Computed values

## solid Cr(thd)2(bipy), molecular crystal, space group Pbcn, 4 formula units per primitive cell
r2SCAN-D4//rev-vdW-DF2 results
remark: the same calculation in rev-vdW-DF2 missed its lab check on differences between like compounds
E_sub (no ZPE or thermal corrections): 152.7 kJ/mol
enthalpy of sublimation at 298 K, estimated as the static sublimation energy minus 2RT: 147.7 kJ/mol
van der Waals (D4) contribution to the static-lattice sublimation energy: 117.0 kJ/mol

## solid Y(C5H4SiMe3)3 (C5H4SiMe3 has SMILES C[Si](C)(C)c1cc[cH-]c1), molecular crystal, space group Pbca, Z = 8
rev-vdW-DF2 results
remark: this method missed its lab check on differences between like compounds; this functional's sublimation energies depend on the pseudopotentials
E_sub (no ZPE or thermal corrections): 156.6 kJ/mol
enthalpy of sublimation at 298 K, estimated as the static sublimation energy minus 2RT: 151.7 kJ/mol
crystal dissociation energy into unrelaxed monomers: 165.1 kJ/mol
molecular relaxation energy (gas-phase minimum minus isolated molecule at its crystal geometry): -8.5 kJ/mol

## sublimation Ag4(C6H14PSSe)4(s) → Ag4(C6H14PSSe)4(g) (C6H14PSSe has SMILES CC(C)P(=S)([Se-])C(C)C), molecular crystal, P21/c, Z = 4 (primitive cell), ordered model of the disordered structure
r2SCAN-D4//rev-vdW-DF2 results
remark: the same calculation in rev-vdW-DF2 missed its lab check on differences between like compounds
E_sub (no ZPE or thermal corrections): 224.3 kJ/mol
enthalpy of sublimation at 298 K, estimated as the static sublimation energy minus 2RT: 219.3 kJ/mol
van der Waals (D4) contribution to the static-lattice sublimation energy: 164.1 kJ/mol

## solid Ga(C13H25N2)(C4H9)2 (C13H25N2 has SMILES CC(=CC(C)=NC(C)(C)C)[N-]C(C)(C)C, C4H9 has SMILES [CH2-]C(C)C), molecular crystal, space group P21/c, Z = 4 in the primitive cell, hypothetical structure based on the Al analogue
r2SCAN+rVV10//rev-vdW-DF2 results
remark: the same calculation in rev-vdW-DF2 missed its lab check on differences between like compounds
E_sub (no ZPE or thermal corrections): 138.9 kJ/mol
enthalpy of sublimation at 298 K, estimated as the static sublimation energy minus 2RT: 133.9 kJ/mol

## solid Co(C19H29Si) (C19H29Si has SMILES CC1=C(C)C(C[Si]([c-]2cccc2)(C(C)C)C(C)C)=C1C), crystalline molecular solid, P21/c symmetry, primitive-cell Z = 4
PBE0-D4//rev-vdW-DF2 results
remark: the same calculation in rev-vdW-DF2 missed its lab check on differences between like compounds
E_sub (no ZPE or thermal corrections): 100.9 kJ/mol
enthalpy of sublimation at 298 K, estimated as the static sublimation energy minus 2RT: 96.0 kJ/mol
van der Waals (D4) contribution to the static-lattice sublimation energy: 116.2 kJ/mol

## the sublimation In2(C5H10N)2(Me)4(s) → In2(C5H10N)2(Me)4(g) (C5H10N has SMILES [NH-]C1CCCC1), molecular crystal, space group P21, hypothetical packing copied from the Al analogue
r2SCAN+rVV10//rev-vdW-DF2 results
remark: the same calculation in rev-vdW-DF2 missed its lab check on differences between like compounds; the real compound may be bridged, and far less volatile
E_sub (no ZPE or thermal corrections): 133.9 kJ/mol
enthalpy of sublimation at 298 K: 128.8 kJ/mol

## solid C6H18AsCl2NSi2 (SMILES C[Si](C)(C)N([As](Cl)Cl)[Si](C)(C)C), crystalline molecular solid, P-1 symmetry, primitive-cell Z = 2
r2SCAN+rVV10//rev-vdW-DF2 results
remark: the same calculation in rev-vdW-DF2 missed its lab check on differences between like compounds
E_sub (no ZPE or thermal corrections): 94.1 kJ/mol
enthalpy of sublimation at 298 K: 90.5 kJ/mol

## solid Er(C11H20N2)(C11H19N2)3 (C11H20N2 has SMILES CC(C)(C)c1cc(C(C)(C)C)[nH]n1, C11H19N2 has SMILES CC(C)(C)c1cc(C(C)(C)C)[n-]n1), crystalline molecular solid, P21/c symmetry, primitive-cell Z = 4
r2SCAN-D4//rev-vdW-DF2 results
remark: the same calculation in rev-vdW-DF2 missed its lab check on differences between like compounds
E_sub (no ZPE or thermal corrections): 164.7 kJ/mol
enthalpy of sublimation at 298 K, estimated as the static sublimation energy minus 2RT: 159.8 kJ/mol
van der Waals (D4) contribution to the static-lattice sublimation energy: 130.6 kJ/mol

## solid Co(C15H23Si2)(cod) (C15H23Si2 has SMILES C[Si](C)(C)c1cc([Si](C)(C)C)[c-]2ccccc12), crystalline molecular solid, P21/c symmetry, primitive-cell Z = 4
r2SCAN-D4//rev-vdW-DF2 results
remark: the same calculation in rev-vdW-DF2 missed its lab check on differences between like compounds
E_sub (no ZPE or thermal corrections): 121.6 kJ/mol
enthalpy of sublimation at 298 K, estimated as the static sublimation energy minus 2RT: 116.6 kJ/mol
van der Waals (D4) contribution to the static-lattice sublimation energy: 91.1 kJ/mol

## sublimation 1/2 Al2(C6H15OSi)4H2(s) → AlC12H31O2Si2(g) (C6H15OSi has SMILES CC(C)(C)[Si](C)(C)[O-]), molecular crystal, space group Pbcn, 4 formula units per primitive cell
r2SCAN-D4//rev-vdW-DF2 results
remark: the same calculation in rev-vdW-DF2 missed its lab check on differences between like compounds
E_sub (no ZPE or thermal corrections): 206.3 kJ/mol
enthalpy of sublimation at 298 K, estimated as the static sublimation energy minus 2RT: 201.3 kJ/mol

## solid Pb(C9H16NS2)2 (C9H16NS2 has SMILES CCN(C(=S)[S-])C1CCCCC1), crystalline molecular solid, P-1 symmetry, primitive-cell Z = 2
r2SCAN+rVV10//rev-vdW-DF2 results
remark: the same calculation in rev-vdW-DF2 missed its lab check on differences between like compounds
E_sub (no ZPE or thermal corrections): 202.1 kJ/mol
enthalpy of sublimation at 298 K: 199.8 kJ/mol

## solid Fe(hfac)2(thf)2, molecular crystal, space group Pna21, 8 formula units per primitive cell
rev-vdW-DF2 results
remark: this method missed its lab check on differences between like compounds; this functional's sublimation energies depend on the pseudopotentials
E_sub (no ZPE or thermal corrections): 145.0 kJ/mol
enthalpy of sublimation at 298 K, estimated as the static sublimation energy minus 2RT: 140.1 kJ/mol
crystal dissociation energy into unrelaxed monomers: 154.0 kJ/mol
molecular relaxation energy (gas-phase minimum minus isolated molecule at its crystal geometry): -8.9 kJ/mol

## solid V(S2CNEt2)2O, molecular crystal, space group P21/c, 4 formula units per primitive cell
rev-vdW-DF2 results
remark: this method missed its lab check on differences between like compounds; this functional's sublimation energies depend on the pseudopotentials
E_sub (no ZPE or thermal corrections): 174.0 kJ/mol
enthalpy of sublimation at 298 K, estimated as the static sublimation energy minus 2RT: 169.0 kJ/mol
crystal dissociation energy into unrelaxed monomers: 183.7 kJ/mol
molecular relaxation energy (gas-phase minimum minus isolated molecule at its crystal geometry): -9.8 kJ/mol

## solid V(C11H21Si2)2 (C11H21Si2 has SMILES C[Si](C)(C)c1cc[c-]([Si](C)(C)C)c1), crystalline molecular solid, C2/c symmetry, primitive-cell Z = 2
r2SCAN+rVV10//rev-vdW-DF2 results
remark: the same calculation in rev-vdW-DF2 missed its lab check on differences between like compounds
E_sub (no ZPE or thermal corrections): 133.4 kJ/mol
enthalpy of sublimation at 298 K: 129.5 kJ/mol

## sublimation Li2(hmds)2(C5H10O)2(s) → Li2(hmds)2(C5H10O)2(g) (C5H10O has SMILES C1CCOCC1), crystalline molecular solid, P21/c symmetry, primitive-cell Z = 4
rev-vdW-DF2 results
remark: this method missed its lab check on differences between like compounds; this functional's sublimation energies depend on the pseudopotentials
E_sub (no ZPE or thermal corrections): 154.9 kJ/mol
enthalpy of sublimation at 298 K, estimated as the static sublimation energy minus 2RT: 150.0 kJ/mol
crystal dissociation energy into unrelaxed monomers: 163.0 kJ/mol
molecular relaxation energy (gas-phase minimum minus isolated molecule at its crystal geometry): -8.0 kJ/mol

## sublimation 1/2 Ca2(C9H21N2O)2(hmds)2(s) → CaC15H39N3OSi2(g) (C9H21N2O has SMILES CCC([O-])(CN(C)C)CN(C)C), molecular crystal, space group Pbca, 4 formula units per primitive cell, hypothetical packing copied from the Sr analogue
rev-vdW-DF2 results
remark: this method missed its lab check on differences between like compounds; this functional's sublimation energies depend on the pseudopotentials
E_sub (no ZPE or thermal corrections): 210.5 kJ/mol
enthalpy of sublimation at 298 K, estimated as the static sublimation energy minus 2RT: 205.5 kJ/mol

## sublimation Ga2(C6H15OSi)4H2(s) → Ga2(C6H15OSi)4H2(g) (C6H15OSi has SMILES CC(C)(C)[Si](C)(C)[O-]), molecular crystal, space group Pbcn, 4 formula units per primitive cell, hypothetical packing copied from the Al analogue
PBE0-D4//rev-vdW-DF2 results
remark: the same calculation in rev-vdW-DF2 missed its lab check on differences between like compounds
E_sub (no ZPE or thermal corrections): 135.5 kJ/mol
enthalpy of sublimation at 298 K, estimated as the static sublimation energy minus 2RT: 130.5 kJ/mol
van der Waals (D4) contribution to the static-lattice sublimation energy: 162.8 kJ/mol

## sublimation 1/3 Al3(CH2SiMe3)6H3(s) → AlC8H23Si2(g) (CH2SiMe3 has SMILES C[Si](C)(C)[CH2-]), molecular crystal, P21/c, Z = 4 (primitive cell), ordered model of the disordered structure
r2SCAN+rVV10//rev-vdW-DF2 results
remark: the same calculation in rev-vdW-DF2 missed its lab check on differences between like compounds
E_sub (no ZPE or thermal corrections): 153.5 kJ/mol
enthalpy of sublimation at 298 K, estimated as the static sublimation energy minus 2RT: 148.6 kJ/mol

## solid Fe(C6H6O)(CO)3 (C6H6O has SMILES C=c1ccoc1=C), molecular crystal, space group P2/c, 4 formula units per primitive cell
r2SCAN+rVV10//rev-vdW-DF2 results
remark: the same calculation in rev-vdW-DF2 missed its lab check on differences between like compounds
E_sub (no ZPE or thermal corrections): 86.5 kJ/mol
enthalpy of sublimation at 298 K: 81.1 kJ/mol

## sublimation 1/2 Fe2(StBu)2(NO)4(s) → FeC4H9N2O2S(g), crystal of discrete molecules packed in C2/m, 1 f.u. in the primitive cell
rev-vdW-DF2 results
remark: this method missed its lab check on differences between like compounds; this functional's sublimation energies depend on the pseudopotentials
E_sub (no ZPE or thermal corrections): 224.1 kJ/mol
enthalpy of sublimation at 298 K: 217.7 kJ/mol

## crystalline Fe2(CO)6(Se2), crystalline molecular solid, P-1 symmetry, primitive-cell Z = 2
rev-vdW-DF2 results
remark: this method missed its lab check on differences between like compounds; this functional's sublimation energies depend on the pseudopotentials
E_sub (no ZPE or thermal corrections): 91.0 kJ/mol
enthalpy of sublimation at 298 K: 86.4 kJ/mol
crystal dissociation energy into unrelaxed monomers: 92.6 kJ/mol
molecular relaxation energy (gas-phase minimum minus isolated molecule at its crystal geometry): -1.6 kJ/mol